Calculated properties

1. a-SiO2 surface at a coverage of 4.1 OH/nm², band of the umbrella of CH3 bonded to N (2 modes per cell) at the reacting site before the step O-H* + (O)2Hf(NEtMe)2* → (O)3Hf(NEtMe)* + HNEtMe (earlier: Hf(NEtMe)4 binds at O-H and loses NEtMe as HNEtMe, then the grafted group loses NEtMe as HNEtMe to another O-H), 1.5 nm² cell: r2SCAN+rVV10 (remark: such values missed their lab check in r2SCAN+rVV10; one small patch, and a learned potential made the glass) intensity-weighted mean harmonic frequency 1438 cm^-1
2. a-InGaZnO4 surface at a coverage of 6.9 OH/nm², band of the O-H stretch of hydrogen-bonded OH bonded to Ga and In (one mode per cell) at the reacting site after the step O-H* + TiCl4 → O-TiCl3* + HCl, 1.2 nm² cell: PBEsol (remark: such values missed their lab check in r2SCAN+rVV10; one small patch, and a learned potential made the glass; the product may have lower forms) ν̃_harm 3430 cm^-1
3. (NH2 + H)/Si(100)-(2×1) with one pair on every dimer and all pairs oriented alike along the row, band of the antisymmetric Hf-N stretch of N bonded to two C and Hf (mixed with the rock of CH3 bonded to C; rock of CH3 bonded to N; one mode per cell) at the reacting site after the step N-H* + Hf(NEtMe)4 → N-Hf(NEtMe)3* + HNEtMe, 1.2 nm² cell: r2SCAN+rVV10 (remark: the product may have lower forms) ν̃_harm 568 cm^-1, vibrational wavenumber in the harmonic approximation with hydrogen exchanged for deuterium 490 cm^-1
4. bare (-111) surface of monoclinic HfO2, band of the Si-Cl stretch of Cl bonded to Hf and Si (mixed with the symmetric Si-Cl stretch of Cl bonded to Si; skeletal bend at Si bonded to three Cl and O; one mode per cell) at the reacting site after the step SiCl4 → SiCl3* + Cl*, 1.3 nm² cell: PBEsol (remark: such values missed their lab check in r2SCAN+rVV10; the product may have lower forms) ν̃_harm 474 cm^-1
5. β-Si3N4(0001) (NH2: 6.0 nm⁻², NH: 6.0 nm⁻²), band of the C-C stretch of CH2 bonded to C and Si (mixed with the rock of CH3 bonded to C; the higher in wavenumber of 2 such; one mode per cell) at the reacting site after the step N-H* + Si(nPr)Cl3 → N-Si(nPr)Cl2* + HCl, 1.5 nm² cell: PBEsol (remark: such values missed their lab check in r2SCAN+rVV10; the product may have lower forms) ν̃_harm 1067 cm^-1
6. α-Al2O3 (R-3c), C on Al's site next to La on Al's site, charge -2, C1 symmetry, local vibrational mode: the highest of 2: PBEsol at r2SCAN's lattice (remark: its lab check passed, but had no case like this) ν_harm 1045 cm^-1
7. clean Ge(001)-(2×1) surface, band of the antisymmetric B-H stretch of BH2 bonded to two Ge (one mode per cell) at the reacting site after the step BH3(g) → BH2* + H* (at the two atoms of one dimer (bare Ge and bare Ge)), 2.6 nm² cell: rev-vdW-DF2 (remark: other bonds also changed, which the equation doesn't show; the product may have lower forms) ν̃_harm 2513 cm^-1
8. Mo(110) (clean), band of the symmetric Mo-F stretch of F bonded to three Mo (one mode per cell) at the reacting site before the step WF5* → WF4* + F* (earlier: WF6 dissociates at its bond to F), 1.1 nm² cell: PBEsol (remark: such values missed their lab check in r2SCAN+rVV10) ν̃_harm 405 cm^-1
9. Ru(0001) (clean), band of the rock of CH3 bonded to N (mixed with the antisymmetric N-C stretch of CH3 bonded to N; the 3rd highest in wavenumber of 3 such; 2 modes per cell) at the reacting site after the step SiMe3* → SiMe2* + Me* (earlier: SiMe3(NMe2) dissociates at its bond to NMe2), 1.0 nm² cell: PBEsol (remark: such values missed their lab check in r2SCAN+rVV10; the product may have lower forms) intensity-weighted mean harmonic frequency 1013 cm^-1